Within LDA, Al₂CdGeSbAs₃ (Cm) is found to have a polycrystalline transverse sound velocity of 2.637 km/s and an elastic-constant Debye temperature T_D of 300.6 K.

Within PET-OMat-S (machine-learned potential), RhIr₂W (Cmcm) is found to have a polycrystalline transverse sound velocity of 3.059 km/s and an elastic-constant Debye temperature T_D of 414.8 K.

Within LDA, Al₂Li₂SiGe (P4̄m2) is found to have a polycrystalline transverse sound velocity of 4.452 km/s and an elastic-constant Debye temperature T_D of 569.8 K.

Within MACE-MPA-0 (machine-learned potential), Co6Zn3SnPb2 (Immm) is found to have a polycrystalline transverse sound velocity of 2.068 km/s and an elastic-constant Debye temperature T_D of 286.6 K.